Simulation summary

When tetragonal GdSn3 (P4/mmm) is calculated with r2SCAN, the magnetic moment per atom is 0.00 μB per atom.

When orthorhombic manganese tetraboride (MnB4) (Immm) (biaxial ε_∥ = +1.5%, (001) plane) is calculated with r2SCAN, the density of electronic states g(E) within roughly 0.2 eV on either side of the Fermi level is 0.099 states/eV per atom, the spin polarization around the Fermi energy is -23.23 % and the maximum atom-resolved spin moment is 0.725 Bohr magnetons.

We ran MACE-MPA-0 (machine-learned potential) on trigonal AlN6Sc4Y (P3m1) and found that its modulus of rigidity (Hill average) is 138.3 GPa, its VRH-averaged elastic modulus E is 333.8 GPa, its stiffness matrix element C11 is 380.2 GPa, its stiffness matrix element C12 is 105.6 GPa, its stiffness matrix element C13 is 79.03 GPa and its stiffness matrix element C33 is 416.5 GPa.

When triclinic HfPdS6Zr (P1) is calculated with HSE06+D3, the calculated minimum direct band gap is 1.728 eV.

We ran LDA on rhombohedral BiScSeTe2 (R-3m) (remark: doubtful: it includes the strain energy of another functional's geometry) and found that its formation energy is -0.82 eV per atom.

When SiO2 (C2/m) is calculated with MACE-MPA-0+D3(BJ) (machine-learned potential), the bulk modulus B is 261 GPa. In the lab, SiO2 (amorphous, vitreous silica) shows a bulk modulus of 37.4 GPa (298 K).

When monoclinic tantalum pentoxide (Ta2O5) (C2/m) (at 12 GPa) is calculated with HSE06, the calculated VBM–CBM gap is 3.62 eV. Experimentally, Ta2O5 (phase not stated) at ambient pressure has a band gap of 3.9 eV.

We ran EAM (force field) on tetragonal Co4CuPt5 (P4/mmm) (biaxial ε_∥ = +1%, (001) plane) and found that its V/N is 12.9 A^3/atom.

We ran LDA on tetragonal KNi2Te2 (I4/mmm) and found that its density of electronic states g(E) within roughly 0.2 eV on either side of the Fermi level is 0.946 states/eV per atom, its stiffness matrix element C11 is 72.34 GPa, its stiffness matrix element C12 is 31.07 GPa, its stiffness matrix element C13 is 41.86 GPa, its stiffness matrix element C33 is 45.00 GPa and its stiffness matrix element C44 is -14.11 GPa.

When tetragonal PtRu2Zr3 (P4/mmm) (biaxial ε_∥ = +1%, (001) plane) is calculated with r2SCAN, the V/N is 17.9 A^3/atom.

We ran PBEsol on triclinic AsPtSbSr (P-1) and found that its density of electronic states g(E) within roughly 0.4 eV on either side of the Fermi level is 0.349 states/eV per atom and its energy relative to the ordered Amm2 structure is -8.390 meV per atom.

We ran PBEsol on monoclinic HgMg2S4Zn (Cm) (biaxial ε_∥ = -1.5%, (010) plane) and found that its E_onset (α = 10 μm⁻¹) is 2.569 eV, its 589 nm reflectivity is 21.63 %, its n(589 nm) is 2.708, its Im(ñ) at 589 nm is 0.269, its n(193 nm) is 2.198 and its Im(ñ) at 193 nm is 1.703.

We ran GW (G0W0 from r2SCAN) on rhombohedral GeI3 (R-3) and found that its calculated minimum direct band gap is 4.072 eV.

When MgLa3O (Pmmm) is calculated with HISS, the density of electronic states g(E) within roughly 0.2 eV on either side of the Fermi level is 0.686 states/eV per atom, the modulus of rigidity (Hill average) is 28.05 GPa, the VRH-averaged elastic modulus E is 70.42 GPa, the ν_H is 0.255, the v_L (polycrystal) is 3.958 km/s and the transverse sound velocity v_t of the polycrystalline aggregate is 2.269 km/s.

We ran PBEsol on rhombohedral AlB2LaO6 (R-3) and found that its formation energy is -3.00 eV per atom.

When trigonal Al2La3O9Ti (P-3m1) is calculated with r2SCAN, the formation energy is -3.60 eV per atom.